formula & symmetry & system & method & remark & result \\
\hline
Sn2CSi(11-20) & P3m1 & 5.9 Å thick layer & PBE & - & density of states within about 0.2 eV of the Fermi level 0.542 states/eV per atom \\
Ti2GaSeS2(100) & C2 & 14.1 Å thick layer & PBEsol & - & density of states within about 0.2 eV of the Fermi level 0.550 states/eV per atom \\
TaB & - & (001) film, about 8 Å thick, with Mo for the outermost Ta & BLYP & - & density of states within about 0.2 eV of the Fermi level 0.575 states/eV per atom \\
rock salt InN(001) & Fm-3m & 4.7 Å thick layer & LDA & doubtful & density of states within about 0.2 eV of the Fermi level 0.117 states/eV per atom \\
IrCo2Ni & - & thin film exposing the (100) face, thickness ≈ 10 Å, indexed as {100} in the underlying tetragonal cell, Rh substituted for the outermost Co & RPBE & - & density of states within about 0.2 eV of the Fermi level 1.256 states/eV per atom; spin polarisation near the Fermi level -31.95 %; largest spin moment on one atom 1.829 μB \\
HfZrAu4(100) & C2/m & 17.4 Å thick layer & PBEsol & - & density of states within about 0.2 eV of the Fermi level 0.775 states/eV per atom \\
PdTeSe & P3m1 & - & LDA & - & density of states within about 0.2 eV of the Fermi level 0.450 states/eV per atom; mean Fermi velocity 5.695 10⁵ m/s \\
delta-Ni2Al3(10-10) & P-3m1 & 7.0 Å thick layer & PBEsol & - & density of states within about 0.2 eV of the Fermi level 0.391 states/eV per atom \\
rock salt ScP & Fm-3m & - & LDA & - & density of states within about 0.2 eV of the Fermi level 0.134 states/eV per atom \\
Nb3CN2(001) & Immm & 14.1 Å thick layer & PBE & - & density of states within about 0.2 eV of the Fermi level 0.464 states/eV per atom \\
Zr3Ga2 & P4/mbm & (100) surface, 7.3 Å film & LDA & - & density of states within about 0.2 eV of the Fermi level 1.431 states/eV per atom \\
HfZrCN(11-20) & P3m1 & 8.0 Å thick layer & PBE & - & density of states within about 0.2 eV of the Fermi level 0.489 states/eV per atom \\
Co3Ge2(11-20) & P-6m2 & 7.7 Å thick layer & PBEsol & - & density of states within about 0.2 eV of the Fermi level 1.095 states/eV per atom; spin polarisation near the Fermi level -38.97 %; largest spin moment on one atom 0.974 μB \\
Zr2CSe(11-20) & R-3m & 5.2 Å thick layer & PBEsol & - & density of states within about 0.2 eV of the Fermi level 0.448 states/eV per atom \\
AgAl3 & C2/m & - & PW91 & - & density of states within about 0.2 eV of the Fermi level 0.350 states/eV per atom \\
Se(110) & Pbam & 10.9 Å thick layer & LDA & doubtful & density of states within about 0.2 eV of the Fermi level 0.425 states/eV per atom \\